Computed values

DFT-PBEsol predicts that B2 F2 O3 Sr1 (space group #157) has a Hill-averaged shear modulus GH of 65.28 GPa, a Young's modulus E in the Hill approximation of 157.1 GPa, a second-order elastic constant C11 of 253.2 GPa, a second-order elastic constant C12 of 66.89 GPa and a second-order elastic constant C13 of 26.36 GPa.

DFT-PBEsol predicts that Cs2 Cu1 K1 Rb2 Sb2 (space group #166) (-1% biaxial strain in the (10-10) plane) has a conduction-band effective mass of 0.19 m_0.

DFT-r2SCAN predicts that Mn2 O7 V2 (space group #15) has a magnetic moment per atom of 0.91 μ_B/atom.

optB88-vdW gives Pd6 Sb1 Y1 (space group #123) a calculated energy band gap of 0.00 eV.

DFT-PBEsol predicts that σ-Ta2Al has a V/N of 16.7 A^3/atom.

PET-OMat-S (machine-learned potential) gives Au4 Ge3 La1 (space group #123) a V/N of 21.0 A^3/atom.

PBEsol+D3 gives Cd7 Se3 Te4 (space group #160) a ΔEf of -0.31 eV per atom.

rSCAN predicts that Ba1 Bi1 O6 Pt1 (space group #149) (remark: doubtful: the average over energy may be far from the value at the Fermi level itself, and can even change the other way) has a N(E) within ~0.4 eV of EF of 0.624 states/eV per atom.

r²SCAN+D4 gives C5H4N2O3S2 (space group #2) (remark: doubtful: it includes the strain energy of another functional's geometry) a ΔEf of -0.45 eV per atom.

DFT-HSE06 gives Ca5PdAg4 (space group P4/mmm) (remark: without LO-TO splitting) a highest optical phonon frequency at Γ of 211 cm-1.

DFT-HSE06 gives Ga1 O3 Sc1 (space group #31) a conduction-band effective mass of 0.87 m_0.

revM11 gives Cd1 Ge1 In2 O5 (space group #156) a calculated energy band gap of 6.10 eV.